With DFT (PBEsol), we obtain for the (010) surface of Ir5Pt (Cmmm) (17.3 Å film) a density of states within about 0.2 eV of the Fermi level of 1.133 states/eV per atom.
Calculations on a Sb_As^{0} center (next to 4 Al) in Al3GaAs2Sb2 (R3m) (periodic cell with 32 atoms) with LAK yield a calculated widest gap near the Fermi level of 0.481 eV and a calculated gap between filled and empty levels of 0.481 eV.
With r2SCAN meta-GGA, we obtain for a Vac_Ti^{0} center (next to 6 Al and 6 Ti) in AlTi2 (P-62m) (periodic cell with 36 atoms) a mean outward shift of the defect site's first shell of neighbours of 0.005 Å and a largest shift of a host atom of 0.064 Å.
With r2SCAN meta-GGA, we obtain for a Vac_Cu^{0} center (next to 2 Ag, 5 Al and 5 Cu) in Al5Cu2Ag (Cm) (24-atom supercell, referenced to the pure elements) a defect formation energy of 0.75 eV.
With r2SCAN meta-GGA, we obtain for Ni3CoTi4Si4 (Pm) a density of 5.768 g/cm³, a mean distance to the nearest neighbour of 2.379 Å, a lattice constant a of 6.128 Å, a lattice constant b of 3.642 Å, a lattice constant c of 6.951 Å and a β of the conventional cell of 90.29 °.
Calculations on the (001) surface of HfTaC2 (P4/nmm) (9.0 Å film) with HSE03 yield a density of states within about 0.2 eV of the Fermi level of 0.229 states/eV per atom.
Calculations on the (100) face of silver metagermanate (Cmc21) (t_film = 4.8 Å) with r2SCAN meta-GGA yield an ionization potential of 5.79 eV.
With optB88-vdW, we obtain for a B_i^{0} center in CrHf2N3 (Immm) (periodic cell with 30 atoms) a density of states within about 0.4 eV of the Fermi level of 0.321 states/eV per atom, a spin polarisation near the Fermi level of -16.91 %, a net spin moment of the cell of 8.103 μB and a largest spin moment on one atom of 2.478 μB.
With HSE12+SOC, we obtain for the (11-20) face of Ge5S2Se2Te (R3m) (t_film = 3.9 Å) a calculated smallest direct gap of 1.740 eV.
With r²SCAN+SOC, we obtain for Li substituting for Ag in Ca2AgAl7 (P-4m2) (1 in 4) (remark: doubtful: it includes the strain energy of another functional's geometry) a substitution energy of 0.27 eV.
With HSE06 hybrid DFT, we obtain for the (110) face of In2PAs (Pca21) (t_film = 10.3 Å) an ionization potential of 4.97 eV.
Calculations on a Pt_Co center in Al4CoRu3 (P4/mmm) (1/4 substitution) with DFT-LDA (remark: doubtful: it includes the strain energy of another functional's geometry) yield a substitution energy of -1.06 eV.
Calculations on a Pb_Ga center (site 1 of 2) in Ga2MnS2Se2 (C2) (1/10 substitution) with r2SCAN meta-GGA yield a net spin moment of the cell of 24 μB and a largest spin moment on one atom of 4.388 μB.
With DFT-LDA, we obtain for Sc2AsSe (R-3m) a density of states within about 0.4 eV of the Fermi level of 0.433 states/eV per atom.
Calculations on an As_Si center (site 2 of 2) in Ni2Pt4GeSi2 (Pm) (1/8 substitution) with r²SCAN+rVV10 yield a density of states within about 0.4 eV of the Fermi level of 0.216 states/eV per atom.
Calculations on the (311) surface of L12 AuCu3 (Pm-3m) (5.6 Å film) with DFT-LDA yield a surface energy of 2.30 J/m².